Computed values

## hexagonal N1 Ta1 (space group P-62m), vacancy-mediated migration of osmium, substitutional on the Ta site, paired with V_Ta
PBEsol on r²SCAN geometries results
remark: the same calculation in r2SCAN missed its lab check; may not be converged with the cell's size
activation energy for diffusion with a frozen-in vacancy concentration: 3.47 eV

## cubic Al1 Sc1 (space group Pm-3m), vacancy-mediated migration of palladium, substitutional on the Sc site, paired with V_Sc
RPBE on r²SCAN geometries results
remark: the same calculation in r2SCAN missed its lab check; the whole cell distorts, so it may depend on the cell's size; may not be converged with the cell's size; an upper bound
activation energy for diffusion with a frozen-in vacancy concentration: 1.35 eV